crystal	system	method	remark	result
hydroxylated monoclinic HfO2(001), with 7.6 bridging OH per nm², after replacing 7.6 OH per nm² by Br	reaction OH(surface) + 1/2 Br2(g) → Br(surface) + 1/2 O2(g) + 1/2 H2(g), cell area 1.05 nm²	rev-vdW-DF2//r2SCAN+rVV10	not checked against measurements	mean reaction energy (from zero up to this coverage) 2.19 eV
initially bare AlN(10-10), after adsorbing 19.4 H per nm²	reaction 1/2 H2(g) → H(surface), 0.93 nm² cell	HSE06//r2SCAN+rVV10	not checked against measurements; a rebuilt layer, which a real surface needn't reach	mean reaction energy (from zero up to this coverage) -0.40 eV; mean reaction energy (from 13.0 per nm² up to this coverage) 0.49 eV
initially bare Cu(111), after adsorbing 4.6 S per nm²	reaction H2S(g) → S(surface) + H2(g), 0.66 nm² cell	r2SCAN+rVV10	this method missed its lab check	mean reaction energy (from zero up to this coverage) -1.46 eV
(2×1) Si(100) with H on every dimer atom, one each, after 3.4 nm⁻² of the H is displaced by Cl	reaction H(surface) + 1/2 Cl2(g) → Cl(surface) + 1/2 H2(g), cell area 1.18 nm²	rev-vdW-DF2//r2SCAN+rVV10	r2SCAN+rVV10 missed its lab check on metals	mean reaction energy (from zero up to this coverage) -1.70 eV
Cl adsorbed on clean Al(110), coverage 6.7 nm⁻²	reaction Cl(g) → Cl(surface), cell area 0.90 nm²	r2SCAN+rVV10	this method missed its lab check	mean reaction energy (from zero up to this coverage) -3.80 eV
hydroxylated α-Al2O3(0001) with 15.3 × 10¹⁴ bridging OH cm⁻² and 5.8 × 10¹⁴ adsorbed HCl cm⁻²	reaction HCl(g) → HCl(surface, split or whole), cell area 1.37 nm²	RPA@PBEsol//r2SCAN+rVV10	not checked against measurements	mean reaction energy (from zero up to this coverage) -0.43 eV
initially adsorbate-free (10-10) face of β-Si3N4 following replacement of nitrogen by oxygen (2 N out and 3 O in per event, 0.8 events/nm²)	reaction 2 N(surface) + 3 H2O(g) → 3 O(surface) + 2 NH3(g), cell area 1.32 nm²	rev-vdW-DF2//r2SCAN+rVV10	not checked against measurements; a rebuilt layer, which a real surface needn't reach	mean reaction energy (from zero up to this coverage) -6.77 eV
hydroxylated anatase TiO2 (001) slab, 4.7 terminal OH per nm², 4.7 OH per nm² replaced by Cl	reaction OH(surface) + 1/2 Cl2(g) → Cl(surface) + 1/2 O2(g) + 1/2 H2(g), cell area 1.28 nm²	HSE06//r2SCAN+rVV10	not checked against measurements	mean reaction energy (from zero up to this coverage) 1.71 eV